Simulation summary

When orthorhombic AuO₂Ru [Pmn2₁] is calculated with r²SCAN, the formation energy is -0.83 eV atom⁻¹. When trigonal SbTaTe₆V [P3] is calculated with r2SCAN+rVV10, the volume per atom is 29.0 Å³ per atom. We ran HSE06 on cubic CaCr₂Te₄ [Fd3̄m] and found that its theoretical Eg is 0.90 eV. We ran r2SCAN+U+rVV10 on monoclinic CoLa₂O₆Sn [P2₁/c] and found that its formation energy is -2.80 eV atom⁻¹. We ran r2SCAN+rVV10 on orthorhombic Mn₃S₄ [Cmmm] and found that its calculated density is 3.92 g cm⁻³, its cohesive energy Ec is 4.20 eV atom⁻¹ and its D(EF) is 0.385 per eV per atom. We ran r2SCAN+rVV10 on monoclinic F₅Sb₂ [P2₁] and found that its net magnetic moment μ is 0.00 μ_B/atom. When monoclinic O₅Pb₃Zr [P2/c] (no spin) is calculated with r2SCAN+rVV10, the formation energy is -2.05 eV atom⁻¹. When NbCo3P2 [Ama2] is calculated with r2SCAN+rVV10, the net magnetic moment μ is 0.39 μ_B/atom. When cubic Ga₄NaSb₃Sn [P4̄3m] is calculated with r2SCAN+rVV10, the formation energy is -0.17 eV atom⁻¹. We ran r2SCAN+rVV10 on trigonal thallous sulfide [P3̄m1] and found that its calculated density is 8.13 g cm⁻³, its signed distance to the hull of all other phases (positive above) is 18 meV/atom, its cohesive energy Ec is 3.00 eV atom⁻¹ and its D(EF) is 0.06 per eV per atom. As measured, Tl2S (R-3) has a density of 8460 kg/m³ (298 K) and a cohesive energy of 2.52 eV per atom (heats of formation). When a zinc aluminate spinel(311) slab [Fd3̄m] is calculated with r²SCAN (remark: may be polar), the surface energy per unit area is 1.96 J/m^2. When NaGaSe2 [I4/mcm] is calculated with r2SCAN+rVV10, the formation energy is -1.00 eV atom⁻¹. We ran r2SCAN+rVV10 on a cubic AuBiSr₂(321) slab [Fm3̄m] and found that its surface energy per unit area is 0.71 J/m^2. When orthorhombic Br₃CCs₄N [Aem2] is calculated with HSE06, the theoretical direct gap Eg^dir is 5.78 eV. When tetragonal SSb₂Th₃Zr₂ [P4/mmm] is calculated with r²SCAN, the net magnetic moment μ is 0.00 μ_B/atom. When Cs2Cr3H10 [C2/m] is calculated with r²SCAN, the theoretical Eg is 0.00 eV. We ran the RPA on a reaction (on r2SCAN's orbitals) on Y2IrGe2 [C2/m] and found that its RPA energy release (−ΔE) for the N₂ uptake reaction is 4.38 eV per molecule. When monoclinic FNbO₃Sn [P2₁/c] (gap: HSE06, wavelength: 589, thickness: 500) is calculated with r2SCAN with independent particles and HSE06's gap, at 589 nm, the refractive index at 589 nm (for photon energies below the direct gap) is 2.33 and the optical birefringence at λ = 589 nm (provided ħω is below the direct bandgap) is 0.176. When monoclinic CaSe₂Ti [P2₁/m] is calculated with r²SCAN, the volume per atom is 22.6 Å³ per atom. We ran PBEsol on cubic MoV [Pm3̄m] and found that its G is 75 GPa and its Young's modulus E is 204 GPa. We ran r²SCAN on ferroelectric tin hypothiodiphosphate and found that its net magnetic moment μ is 0.00 μ_B/atom. We ran r²SCAN on mu-Co₇Nb₆ (remark: the magnetic order is undecided) and found that its maximum atomic magnetic moment μ_max is 1.90 Bohr magnetons, its magnetic polarization J is 0.00 T, its magnitude of the spin polarisation P at the Fermi energy is 0.00 % and its energy gain of the FM state over the most stable alternative spin configuration is -4 meV per magnetic atom. We ran r2SCAN+U on monoclinic Cu₆FeO₈Sb [C2/m] and found that its K0 is 121 GPa. When trigonal Sb₂SiTe₅ [P3̄] is calculated with r2SCAN+rVV10, the formation energy is -0.10 eV atom⁻¹. We ran PBEsol+DMFT at 600 K with a fixed double counting on tetragonal AsFePd₂Zn [P4/nmm] (double counting: fixed, bands: pbesol, kelvin: 600) and found that its magnetic-ion contribution to the states at the poorer edge of the DMFT gap (0 if there is no gap or a wide band sets it) is 0.00 %. When hexagonal Ga₃NiO₃ [P6₃/m] is calculated with r²SCAN, the maximum atomic magnetic moment μ_max is 0.40 Bohr magnetons, the magnetic polarization J is 0.00 T and the energy gain of the FM state over the most stable alternative spin configuration is -11 meV per magnetic atom. We ran PET-OMat, harmonic, on a structure that the potential relaxed and DFT didn't on orthorhombic Co₃V₅Y [Pmm2] and found that its minimum optical mode frequency at Γ from a machine-learning force field (MLFF, imaginary modes negative) is 16 cm-1, its ML-potential frequency of the top Gamma-point phonon excluding the LO shift is 356 cm-1, its lowest phonon frequency at cell-doubling wavevectors from a machine-learning potential (negative if imaginary) is 7 cm-1, its most negative phonon frequency (MLIP, 0 if no imaginary modes) is 0 cm-1, its highest phonon frequency from a machine-learned interatomic potential is 357 cm-1 and its mean phonon frequency ⟨ω⟩ (MLIP) is 193 cm-1. We ran r²SCAN on cubic AlLiPtTi [F4̄3m] and found that its volume per atom is 14.2 Å³ per atom. We ran r²SCAN on monoclinic LaMg₂O₅Sc [P2₁/c] and found that its net magnetic moment μ is 0.00 μ_B/atom. When orthorhombic O₆Pt₂Ti [Cmmm] is calculated with HSE06, the theoretical direct gap Eg^dir is 1.00 eV, the theoretical Eg^SOC is 1.08 eV, the calculated density is 9.31 g cm⁻³ and the signed distance to the hull of all other phases (positive above) is 23 meV/atom. When tetragonal lanthanum dialuminide [I4₁/amd] is calculated with r²SCAN, the volume per atom is 25.7 Å³ per atom. We ran r²SCAN on tetragonal Al₄Co₃Mn [P4/mmm] and found that its theoretical Eg is 0.00 eV.